DFT results

crystal  space group  system  theory  remark  width-normalised Sharvin conductance GSh/W [G₀/nm]  ballistic conductance per unit area [×10¹⁵ S/m²]  ballistic conductance per unit area relative to bulk  conductivity ratio σ/σ_bulk assuming equal, constant relaxation times
NbSi2  P6_222, no. 180  self-supporting film (orientation (10-10), thickness 0.79 nm), 11 atomic layers, both faces Si-terminated and cut 0.66 Å above the next Si layer, 300 K, current along [0001]  RPBE on rescaled r2SCAN geometries  not checked against measurements  3.97  0.388  1.14  0.524